Computed values

gas-phase ion-pair formation e⁻ + YH(NHMe)2 → Y(NHMe)2⁺ + H⁻ + e⁻ / r2SCAN-D4//ωB97X-D3(BJ) (remark: not checked against measurements) / thermochemical threshold energy at 0 K 7.48 eV
gas-phase ion-pair formation e⁻ + SnCl3(dmae) → SnCl3⁻ + dmae⁺ (rearranged) + e⁻, dmae: 2-dimethylaminoethoxo / PBE0-D3(BJ)//ωB97X-D3(BJ) (remark: not checked against measurements) / thermochemical threshold energy at 0 K 4.49 eV
gas-phase DEA reaction SbOF2 + e⁻ → SbF2⁻ + O / CCSD(T)//ωB97X-D3(BJ) (remark: not checked against measurements) / thermochemical threshold energy at 0 K 1.78 eV
gas-phase dissociative electron attachment e⁻ + PMe2(OtBu) → PMe2 + OtBu⁻ / r2SCAN-D4//ωB97X-D3(BJ) (remark: not checked against measurements) / thermochemical threshold energy at 0 K 1.66 eV
gas-phase dissociative electron attachment e⁻ + AlMe2(OiPr) → AlMe(OiPr)⁻ + CH3 / ωB97M-V//ωB97X-D3(BJ) (remark: not checked against measurements) / thermochemical threshold energy at 0 K 2.44 eV
gas-phase AlH⁺ production via e⁻ + AlH(NH3) → AlH⁺ + NH3 + 2e⁻ / CCSD(T)//ωB97X-D3(BJ) (remark: not checked against measurements) / thermochemical threshold energy at 0 K 8.80 eV
formation of the AsBr3⁺/O⁻ ion pair in electron collisions with free AsOBr3 molecules / CCSD(T)//ωB97X-D3(BJ) (remark: not checked against measurements) / thermochemical threshold energy at 0 K 11.52 eV
gas-phase ion-pair formation e⁻ + Rh(Me-amd)(CO)2 → Rh(Me-amd)(CO)⁻ + CO⁺ + e⁻, Me-amd: N,N'-dimethylacetamidinato / r2SCAN-D4//ωB97X-D3(BJ) (remark: not checked against measurements) / thermochemical threshold energy at 0 K 15.09 eV
the gas-phase dissociative electron attachment e⁻ + SnH2I2 → SnHI2 + H⁻ / r2SCAN-D4//ωB97X-D3(BJ) (remark: not checked against measurements) / thermochemical threshold energy at 0 K 2.06 eV
dissociative electron attachment to gas-phase AlH2(CF3) yielding H⁻ and AlH(CF3) / PBE0-D3(BJ)//ωB97X-D3(BJ) (remark: not checked against measurements) / thermochemical threshold energy at 0 K 2.78 eV
formation of the FeI2⁺/I⁻ ion pair in electron collisions with free FeI3 molecules / CCSD(T)//ωB97X-D3(BJ) (remark: not checked against measurements; some of this molecule's thresholds have a large triples correction; a ground state's spin is unsure) / thermochemical threshold energy at 0 K 7.54 eV
gas-phase dissociative ionization e⁻ + Ta(NtBu)(NEtMe)3 → Ta(NEtMe)3⁺ + NtBu + 2 e⁻ / PBE0-D3(BJ)//ωB97X-D3(BJ) (remark: not checked against measurements) / thermochemical threshold energy at 0 K 10.81 eV
the gas-phase dissociative ionization e⁻ + IrCp(CO)(OH2) → Ir(CO)(OH2) + Cp⁺ + 2 e⁻ / B2GP-PLYP-D3(BJ)//ωB97X-D3(BJ) (remark: not checked against measurements) / thermochemical threshold energy at 0 K 11.22 eV
gas-phase dissociative ionization e⁻ + GaMe(nPr) → Ga(nPr) + CH3⁺ + 2 e⁻ / CCSD(T)//ωB97X-D3(BJ) (remark: not checked against measurements) / thermochemical threshold energy at 0 K 11.23 eV
gas-phase DEA channel SnH(CH=CH2) + e⁻ → C2H3⁻ + SnH / PBE0-D3(BJ)//ωB97X-D3(BJ) (remark: not checked against measurements) / thermochemical threshold energy at 0 K 2.14 eV
gas-phase dissociative ionization e⁻ + Hf(OMe)4(NCMe) → Hf(OMe)3(NCMe)⁺ + OCH3 + 2 e⁻, NCMe: acetonitrile / B2GP-PLYP-D3(BJ)//ωB97X-D3(BJ) (remark: not checked against measurements) / thermochemical threshold energy at 0 K 8.86 eV
gas-phase dipolar dissociation e⁻ + Nb(OH) → Nb⁺ + OH⁻ + e⁻ / B2GP-PLYP-D3(BJ)//ωB97X-D3(BJ) (remark: not checked against measurements; an atom's spin-orbit lowering may be too small) / thermochemical threshold energy at 0 K 9.70 eV
gas-phase ion-pair formation e⁻ + SbMe2(NHMe) → SbMe(NHMe)⁺ + CH3⁻ + e⁻ / B2GP-PLYP-D3(BJ)//ωB97X-D3(BJ) (remark: not checked against measurements) / thermochemical threshold energy at 0 K 8.89 eV
gas-phase dissociative ionization e⁻ + SnH2Me2 → SnHMe2⁺ + H + 2 e⁻ / ωB97M-V//ωB97X-D3(BJ) (remark: not checked against measurements) / thermochemical threshold energy at 0 K 9.89 eV
electron-induced heterolytic dissociation Cr(CO)3 → Cr(CO)2⁻ + CO⁺ in the gas phase / r2SCAN-D4//ωB97X-D3(BJ) (remark: not checked against measurements; a ground state's spin is unsure) / thermochemical threshold energy at 0 K 14.49 eV
gas-phase reaction e + GeCl3(NSi2H6) → GeCl3 + NSi2H6⁺ + 2e with rearrangement of the cation / B2GP-PLYP-D3(BJ)//ωB97X-D3(BJ) (remark: not checked against measurements) / thermochemical threshold energy at 0 K 9.68 eV
gas-phase dissociative electron attachment e⁻ + Zr(tBu)Cl3 → Zr(tBu)Cl2 + Cl⁻ / ωB97M-V//ωB97X-D3(BJ) (remark: not checked against measurements) / thermochemical threshold energy at 0 K 1.46 eV
gas-phase SiH3⁺ production via e⁻ + SiH3(OCH2CF3) → SiH3⁺ + OCH2CF3 + 2e⁻ / B2GP-PLYP-D3(BJ)//ωB97X-D3(BJ) (remark: not checked against measurements) / thermochemical threshold energy at 0 K 12.78 eV
the gas-phase dissociative ionization e⁻ + SiF4(py) → SiF4 + pyridine⁺ + 2 e⁻, py: pyridine / ωB97M-V//ωB97X-D3(BJ) (remark: not checked against measurements) / thermochemical threshold energy at 0 K 9.52 eV
the gas-phase dissociative ionization e⁻ + Cu(acac)(NCMe) → Cu(NCMe) + acac⁺ (rearranged) + 2 e⁻, NCMe: acetonitrile, acac: acetylacetonato / r2SCAN-D4//ωB97X-D3(BJ) (remark: not checked against measurements) / thermochemical threshold energy at 0 K 12.70 eV
gas-phase ion-pair formation e⁻ + AlMe(NH2)2 → AlMe(NH2)⁺ + NH2⁻ + e⁻ / B2GP-PLYP-D3(BJ)//ωB97X-D3(BJ) (remark: not checked against measurements) / thermochemical threshold energy at 0 K 10.29 eV
gas-phase dissociative electron attachment e⁻ + GaH2(OtBu) → GaH2⁻ + OtBu / ωB97M-V//ωB97X-D3(BJ) (remark: not checked against measurements) / thermochemical threshold energy at 0 K 2.85 eV
gas-phase dissociative ionization e⁻ + Mg(OH)(OtBu) → Mg(OH) + OtBu⁺ (rearranged) + 2 e⁻ / B2GP-PLYP-D3(BJ)//ωB97X-D3(BJ) (remark: not checked against measurements) / thermochemical threshold energy at 0 K 9.98 eV
the gas-phase dissociative ionization e⁻ + Ti(vinyl)(OMe)3 → Ti(vinyl)(OMe)2⁺ (rearranged) + OCH3 + 2 e⁻ / B2GP-PLYP-D3(BJ)//ωB97X-D3(BJ) (remark: not checked against measurements) / thermochemical threshold energy at 0 K 10.60 eV
gas-phase dissociative electron attachment e⁻ + NbO(OMe)3 → Nb(OMe)3 + O⁻ / PBE0-D3(BJ)//ωB97X-D3(BJ) (remark: not checked against measurements) / thermochemical threshold energy at 0 K 6.28 eV
gas-phase DEA reaction SiH(OSiH3) + e⁻ → Si(OSiH3)⁻ + H / ωB97M-V//ωB97X-D3(BJ) (remark: not checked against measurements) / thermochemical threshold energy at 0 K 2.52 eV
the gas-phase dissociative electron attachment e⁻ + CH2F2 → CHF2⁻ + H / ωB97M-V//ωB97X-D3(BJ) (remark: not checked against measurements) / thermochemical threshold energy at 0 K 3.54 eV